Computed values

According to PBEsol on r²SCAN geometries, germanium diffusion via vacancies in ScAl in No. 221 (starting from Ge_Sc + V_Sc, lowest-energy pair with Ge moved to the Al site) (remark: not checked against measurements; the host rearranges differently round the pair and the lone vacancy) has an impurity–vacancy binding energy (positive if attractive) of 0.60 eV. According to rev-vdW-DF2//r²SCAN+rVV10, the reaction Ga(acnac)* + Cl* + Hacnac(g) → Ga(acnac)2* + HCl(g) (acnac = 4-iminopent-2-en-2-olate) at a top Ga atom (originally bonded to 3 N and 2 Cl) on 3/4-ML Cl-covered GaN(0001) (ML = one Cl per top Ga) (1.05 nm^2 surface supercell) (remark: not checked against measurements; a state is an ion pair, not a neutral adsorbed molecule; a state may be metastable; crowded by its periodic images; the polar slab has an unscreened field) has a reaction energy ΔE for taking up the ligand of 2.28 eV.